Calculations on the GeSi$_{2}$N$_{4}$(010) surface (P2$_{1}$/m) (film 7.4 angstroms in thickness) with CHGNet 0.3.0 (machine-learned potential) yield a surface energy γ of 1.90 J m⁻². Calculations on the B2 IrAl(110) surface (film 8.5 angstroms in thickness) with PET-OMat-S (machine-learned potential) yield a surface energy γ of 1.84 J m⁻². With PET-OMAD-S (machine-learned potential), we obtain for the TiCuAl$_{4}$(100) surface (P4/nmm) (film 6.1 angstroms in thickness) a surface energy γ of 1.21 J m⁻². With DFT (PBE), we obtain for the CoZrP$_{2}$(100) surface (P4/nmm) (film 7.2 angstroms in thickness) a surface energy γ of 1.61 J m⁻². Experiment gives the (110) surface of GaAs (F-43m) a surface energy of 0.76 J/m² (single crystal, (110) face, double cantilever beam). Calculations on the (110) surface of GaAs (gallium arsenide) (film 18.4 angstroms in thickness) with Tersoff (force field) yield a surface energy γ of 0.92 J m⁻². Calculations on the (0001) surface of AuAg3 (P63/mmc) (7.2 Å film) with WC (remark: doubtful: it includes the strain energy of another functional's geometry) yield a surface energy γ of 1.19 J m⁻². Calculations on the (11$\bar{2}$0) surface of YAlO$_{3}$ (yttrium orthoaluminate) (R$\bar{3}$c) (film 5.3 angstroms in thickness) with DFT (PBE) yield a surface energy γ of 1.11 J m⁻². With PBE+D3(BJ), we obtain for the t-tellurium(10$\bar{1}$1) surface (film 11.6 angstroms in thickness) (remark: doubtful: it includes the strain energy of another functional's geometry) a surface energy γ of 0.77 J m⁻². Calculations on the ZrMoN$_{2}$(11$\bar{2}$0) surface (P$\bar{6}$m2) (film 4.4 angstroms in thickness) with DFT-LDA (remark: doubtful: it includes the strain energy of another functional's geometry) yield a surface energy γ of 2.65 J m⁻². With MACE-MPA-0+D3(BJ) (machine-learned potential), we obtain for the GaInO$_{3}$(0001) surface (R$\bar{3}$) (film 9.4 angstroms in thickness) a surface energy γ of 1.51 J m⁻². With PET-OMat-S (machine-learned potential), we obtain for the CoPdNi(11$\bar{2}$0) surface (P3m1) (film 5.2 angstroms in thickness) a surface energy γ of 1.87 J m⁻². Calculations on the (010) surface of TiSi (titanium monosilicide) (Cmmm) (film 10.3 angstroms in thickness) with MACE-MPA-0 (machine-learned potential) yield a surface energy γ of 1.23 J m⁻². With r2SCAN meta-GGA, we obtain for the (110) surface of NbO (Pm-3m) (9.9 Å film) (remark: doubtful: it includes the strain energy of another functional's geometry) a surface energy γ of 2.68 J m⁻². Calculations on the (11-20) surface of CdHgSSe (R3m) (8.5 Å film) with Stillinger-Weber (force field) yield a surface energy γ of 0.70 J m⁻². Calculations on the ordered In$_{0.5}$Ga$_{0.5}$P(11$\bar{2}$0) surface (P3m1) (film 8.1 angstroms in thickness) with MACE-MPA-0 (machine-learned potential) yield a surface energy γ of 0.52 J m⁻². Calculations on the (100) surface of WP$_{2}$ (tungsten diphosphide) (C2/m) (film 14.8 angstroms in thickness) with MACE-MPA-0 (machine-learned potential) yield a surface energy γ of 1.61 J m⁻². With PET-MAD-S 1.6 (machine-learned potential), we obtain for the (11-20) surface of Hg5SSe4 (R3m) (8.6 Å film) a surface energy γ of 0.20 J m⁻². Calculations on the BaZnAsF(100) surface (P4/nmm) (film 8.4 angstroms in thickness) with DFT (PBEsol) yield a surface energy γ of 0.61 J m⁻². With DFT (PBEsol), we obtain for the (11-20) surface of InAlCTe (R3m) (7.1 Å film) a surface energy γ of 0.43 J m⁻². As measured, the (110) surface of GaP (F-43m) has a surface energy of 1.5 J/m² (single crystal, (110) face, indentation bend fracture). Calculations on the (110) surface of GaP (gallium phosphide) (film 7.8 angstroms in thickness) with PBEsol+D3(BJ) (remark: doubtful: it includes the strain energy of another functional's geometry) yield a surface energy γ of 1.17 J m⁻². With DFT (PBE), we obtain for the AgCuAl$_{2}$(11$\bar{2}$0) surface (P$\bar{6}$m2) (film 5.7 angstroms in thickness) (remark: doubtful: it includes the strain energy of another functional's geometry) a surface energy γ of 0.93 J m⁻². With DFT (PBE), we obtain for the ZrTaCN(11$\bar{2}$0) surface (R3m) (film 8.0 angstroms in thickness) a surface energy γ of 2.81 J m⁻². Calculations on the ZrTiN(010) surface (Cmmm) (film 3.8 angstroms in thickness) with DFT (PBE) yield a surface energy γ of 2.32 J m⁻². With MACE-MPA-0 (machine-learned potential), we obtain for the (11-20) surface of GaAl4As3Sb2 (R3m) (8.3 Å film) a surface energy γ of 0.51 J m⁻². Calculations on the AuAgIn(110) surface (F$\bar{4}$3m) (film 6.8 angstroms in thickness) with DFT (PBEsol) yield a surface energy γ of 0.81 J m⁻². With DFT (PBEsol), we obtain for the B1 indium nitride(110) surface (film 4.9 angstroms in thickness) a surface energy γ of 1.79 J m⁻². Calculations on the (100) surface of FeNiB2 (Pmn21) (4.6 Å film) with r2SCAN meta-GGA (remark: doubtful) yield a surface energy γ of 3.17 J m⁻². With DFT (PBE), we obtain for the (001) surface of Ca3In2As4 (Pnnm) (8.7 Å film) (remark: doubtful: it includes the strain energy of another functional's geometry) a surface energy γ of 0.74 J m⁻². With r2SCAN meta-GGA, we obtain for the (101) surface of Th2Al (I4/mcm) (9.0 Å film) a surface energy γ of 1.28 J m⁻². With MACE-MPA-0 (machine-learned potential), we obtain for the (001) surface of RuO2 (P42/mnm) (7.7 Å film) a surface energy γ of 1.71 J m⁻². Calculations on the (11$\bar{2}$0) surface of ZnGeN$_{2}$ (zinc germanium nitride) (R3m) (film 6.4 angstroms in thickness) with r2SCAN meta-GGA yield a surface energy γ of 1.33 J m⁻². Experimentally, Nb (Im-3m) has a mean surface energy of 2.21 J/m² (at melting point, in vacuum, zero creep). Calculations on the (001) surface of Nb (niobium) (film 16.5 angstroms in thickness) with DFT (PBE) yield a surface energy γ of 2.33 J m⁻².